First-principles data

Task: estimate the rev-vdW-DF2 result for the reaction (CH3)3CNH* → (CH3)3CN* + H* on Mo(111).
Answer: N-H bond length in the transition state (breaking bond) 1.51 angstrom, ν‡ (magnitude of the imaginary frequency, fixed slab) 1345 cm⁻¹, net atomic Bader charges summed over the adsorbate in the transition state -0.93 e and change in forward activation energy on including zero-point energy -0.22 eV

Q: What does rev-vdW-DF2 give for the reaction CH3NH* → CH3N* + H* on Cu(111)?
A: The N-H bond length in the transition state (breaking bond) is 1.62 angstrom, the ν‡ (magnitude of the imaginary frequency, fixed slab) is 723 cm⁻¹, the net atomic Bader charges summed over the adsorbate in the transition state is -0.65 e and the change in forward activation energy on including zero-point energy is -0.23 eV.

Task: estimate the rev-vdW-DF2 result for loss of one H atom from adsorbed CH2CNH to the surface, forming CH2CN* and H*, on Si-terminated TaSi2(10-12).
Answer: N-H bond length in the transition state (breaking bond) 1.52 angstrom, ν‡ (magnitude of the imaginary frequency, fixed slab) 1255 cm⁻¹, net atomic Bader charges summed over the adsorbate in the transition state -2.03 e and change in forward activation energy on including zero-point energy -0.23 eV

Task: estimate the rev-vdW-DF2 result for the reaction NH3* → NH2* + H* on Al/Co-terminated CoAl(110).
Answer: N-H bond length in the transition state (breaking bond) 1.37 angstrom, ν‡ (magnitude of the imaginary frequency, fixed slab) 1065 cm⁻¹, net atomic Bader charges summed over the adsorbate in the transition state -0.36 e and change in forward activation energy on including zero-point energy -0.17 eV

Task: estimate the rev-vdW-DF2 result for NH* → H* + N* on Ru(10-11).
Answer: N-H bond length in the transition state (breaking bond) 1.52 angstrom, ν‡ (magnitude of the imaginary frequency, fixed slab) 1093 cm⁻¹, net atomic Bader charges summed over the adsorbate in the transition state -0.74 e and change in forward activation energy on including zero-point energy -0.17 eV

Task: estimate the rev-vdW-DF2 result for the surface reaction CNH* → CN* + H* on the Ni-terminated δ-Ni2Si(100) surface (axes b < a < c).
Answer: N-H bond length in the transition state (breaking bond) 1.41 angstrom, ν‡ (magnitude of the imaginary frequency, fixed slab) 1154 cm⁻¹, net atomic Bader charges summed over the adsorbate in the transition state -0.48 e and change in forward activation energy on including zero-point energy -0.16 eV

Task: estimate the rev-vdW-DF2 result for the surface reaction NH3* + O* → NH2* + OH* on the Si-terminated CoSi2(111) surface.
Answer: N-H bond length in the transition state (breaking bond) 1.33 angstrom, length of the forming H-O bond in the transition state 1.20 angstrom, ν‡ (magnitude of the imaginary frequency, fixed slab) 875 cm⁻¹ and net atomic Bader charges summed over the adsorbate in the transition state -1.43 e

Task: estimate the rev-vdW-DF2 result for the reaction Ta((CH3)3CN)(N(CH3)2)(NH)* → Ta((CH3)3CN)(HN(CH3)2)N* on N-terminated ε-TaN(10-11).
Answer: N-H bond length in the transition state (breaking bond) 1.28 angstrom, length of the forming N-H bond in the transition state 1.35 angstrom, ν‡ (magnitude of the imaginary frequency, fixed slab) 1324 cm⁻¹, net atomic Bader charges summed over the adsorbate in the transition state -0.43 e and change in forward activation energy on including zero-point energy -0.10 eV

Task: estimate the rev-vdW-DF2 result for CHNH* dissociation to HCN* and H* on NiSi(010) with mixed Ni/Si termination (indexed with b < a < c).
Answer: N-H bond length in the transition state (breaking bond) 1.45 angstrom, ν‡ (magnitude of the imaginary frequency, fixed slab) 1380 cm⁻¹, net atomic Bader charges summed over the adsorbate in the transition state -1.52 e and change in forward activation energy on including zero-point energy -0.19 eV

Q: What does rev-vdW-DF2 give for the reaction N(CH3)2* + N2H4* → HN(CH3)2* + NH2NH* on N/Ti-terminated TiN(100)?
A: The N-H bond length in the transition state (breaking bond) is 1.24 angstrom, the length of the forming N-H bond in the transition state is 1.39 angstrom, the ν‡ (magnitude of the imaginary frequency, fixed slab) is 829 cm⁻¹ and the net atomic Bader charges summed over the adsorbate in the transition state is -0.62 e.

Task: estimate the rev-vdW-DF2 result for H loss from adsorbed MoO2(NH3)Br2 to give MoO2(NH2)Br2* and H* on β-Mo2N(001) with Mo/N termination (remark: a much lower path may exist).
Answer: N-H bond length in the transition state (breaking bond) 1.34 angstrom, ν‡ (magnitude of the imaginary frequency, fixed slab) 1136 cm⁻¹, net atomic Bader charges summed over the adsorbate in the transition state -1.41 e and change in forward activation energy on including zero-point energy -0.18 eV

Q: What does rev-vdW-DF2 give for the reaction NH3* → NH2* + H* on Ir(211)?
A: The N-H bond length in the transition state (breaking bond) is 1.37 angstrom, the ν‡ (magnitude of the imaginary frequency, fixed slab) is 1126 cm⁻¹, the net atomic Bader charges summed over the adsorbate in the transition state is 0.02 e and the change in forward activation energy on including zero-point energy is -0.18 eV.

Q: What does rev-vdW-DF2 give for scission of CH3NH2* into CH3NH* and H* on the (011) face of PtSi terminated by Si (axes b < a < c)?
A: The N-H bond length in the transition state (breaking bond) is 1.49 angstrom, the ν‡ (magnitude of the imaginary frequency, fixed slab) is 1341 cm⁻¹, the net atomic Bader charges summed over the adsorbate in the transition state is -0.48 e and the change in forward activation energy on including zero-point energy is -0.21 eV.

Task: estimate the rev-vdW-DF2 result for the surface reaction NH3* + Cl* → NH2* + HCl* on the Al-terminated RuAl(100) surface.
Answer: N-H bond length in the transition state (breaking bond) 1.97 angstrom, length of the forming H-Cl bond in the transition state 1.34 angstrom, ν‡ (magnitude of the imaginary frequency, fixed slab) 161 cm⁻¹, net atomic Bader charges summed over the adsorbate in the transition state -0.90 e and change in forward activation energy on including zero-point energy -0.15 eV

Q: What does rev-vdW-DF2 give for the surface reaction NH* → H* + N* on the Si-terminated MnP-type RhSi(011) surface (axes b < a < c)?
A: The N-H bond length in the transition state (breaking bond) is 1.70 angstrom, the ν‡ (magnitude of the imaginary frequency, fixed slab) is 986 cm⁻¹, the net atomic Bader charges summed over the adsorbate in the transition state is -1.21 e and the change in forward activation energy on including zero-point energy is -0.16 eV.

Task: estimate the rev-vdW-DF2 result for the surface dissociation step CH3NH2* + * → CH3NH* + H* on Hf/N-terminated HfN(100) (remark: the program warned about an electronic state; the barrier may be too low, as DFT didn't follow the whole path).
Answer: N-H bond length in the transition state (breaking bond) 1.48 angstrom, ν‡ (magnitude of the imaginary frequency, fixed slab) 914 cm⁻¹, net atomic Bader charges summed over the adsorbate in the transition state -0.20 e and change in forward activation energy on including zero-point energy -0.20 eV

Task: estimate the rev-vdW-DF2 result for the formation of OH* and N* from NH* and O* on the Si-terminated IrSi (011) facet in the b < a < c cell setting.
Answer: N-H bond length in the transition state (breaking bond) 1.21 angstrom, length of the forming H-O bond in the transition state 1.34 angstrom, ν‡ (magnitude of the imaginary frequency, fixed slab) 976 cm⁻¹, net atomic Bader charges summed over the adsorbate in the transition state -2.32 e and change in forward activation energy on including zero-point energy -0.11 eV

Q: What does rev-vdW-DF2 give for loss of one H atom from adsorbed CH3C(CH3)NH to the surface, forming CH3C(CH3)N* and H*, on Al-terminated Al3Ta(110) (remark: a structure isn't fully relaxed; the program warned about an electronic state)?
A: The N-H bond length in the transition state (breaking bond) is 1.14 angstrom, the ν‡ (magnitude of the imaginary frequency, fixed slab) is 273 cm⁻¹, the net atomic Bader charges summed over the adsorbate in the transition state is -0.90 e and the change in forward activation energy on including zero-point energy is -0.20 eV.

Task: estimate the rev-vdW-DF2 result for H–N bond scission in NH* to give H* and N* on Al-terminated γ-TiAl(110).
Answer: N-H bond length in the transition state (breaking bond) 1.46 angstrom, ν‡ (magnitude of the imaginary frequency, fixed slab) 1328 cm⁻¹, net atomic Bader charges summed over the adsorbate in the transition state -2.13 e and change in forward activation energy on including zero-point energy -0.17 eV

Task: estimate the rev-vdW-DF2 result for hydrogen loss from adsorbed CNH (CNH* → CN* + H*) on the Si/Ti-terminated C54-TiSi2(131) slab with bulk axes a < b < c.
Answer: N-H bond length in the transition state (breaking bond) 1.44 angstrom, ν‡ (magnitude of the imaginary frequency, fixed slab) 1063 cm⁻¹, net atomic Bader charges summed over the adsorbate in the transition state -1.75 e and change in forward activation energy on including zero-point energy -0.17 eV

Task: estimate the rev-vdW-DF2 result for the surface step CH2NH2(ads) → CH2NH(ads) + H(ads) on CsCl-structured RuSi(110) with mixed Ru/Si termination.
Answer: N-H bond length in the transition state (breaking bond) 1.56 angstrom, ν‡ (magnitude of the imaginary frequency, fixed slab) 975 cm⁻¹, net atomic Bader charges summed over the adsorbate in the transition state -0.73 e and change in forward activation energy on including zero-point energy -0.25 eV

Task: estimate the rev-vdW-DF2 result for the decomposition of adsorbed HN(CH3)2 to adsorbed N(CH3)2 and adsorbed H on silicon-terminated tetragonal MoSi2(112) with 14.5 extra silicon atoms preadsorbed per square nanometer (in-plane cell area 1.24 nm²) (remark: the layer is metastable).
Answer: N-H bond length in the transition state (breaking bond) 1.55 angstrom, ν‡ (magnitude of the imaginary frequency, fixed slab) 871 cm⁻¹, net atomic Bader charges summed over the adsorbate in the transition state -0.68 e and change in forward activation energy on including zero-point energy -0.22 eV

Q: What does rev-vdW-DF2 give for the surface dissociation step CH2NH2* + * → CH2NH* + H* on Co/Si-terminated CoSi(100)?
A: The N-H bond length in the transition state (breaking bond) is 1.52 angstrom, the ν‡ (magnitude of the imaginary frequency, fixed slab) is 981 cm⁻¹, the net atomic Bader charges summed over the adsorbate in the transition state is -0.69 e and the change in forward activation energy on including zero-point energy is -0.28 eV.

Q: What does rev-vdW-DF2 give for the reaction CNH* → CN* + H* on Si-terminated ZrSi2(021) (axes c < a < b)?
A: The N-H bond length in the transition state (breaking bond) is 1.29 angstrom, the ν‡ (magnitude of the imaginary frequency, fixed slab) is 1013 cm⁻¹, the net atomic Bader charges summed over the adsorbate in the transition state is -1.04 e and the change in forward activation energy on including zero-point energy is -0.20 eV.